DFT results

Task: estimate the r²SCAN result for the fluorine–vacancy pair moving on the oxygen sublattice in In2O3 in Ia-3 (bixbyite, triply positive) (remark: The guest and the vacancy have formal charges of one sign, so they may repel, and be kept together only by the definition).
Answer: 3D migration energy barrier Em 1.07 eV and highest transition-state energy among solute hops 0.88 eV

Q: What does r²SCAN give for Ta2VC2(20-1) in C2/m (Ta2C2 termination above V)?
A: The directionally averaged tensile surface stress is 4.2 N/m.

Task: estimate the PBE0 result for a calcium–silicon defect pair (CaAl–SiAl) in 2H-AlN.
Answer: (2+/1+) double donor level above the valence band 0.41 eV and (1+/0) donor level above the valence band 1.06 eV

Task: estimate the HSE result for a random solid solution of Ag0.467Cu1.533ZnSnS4 in I-42m.
Answer: computed band gap bowing parameter 0.43 eV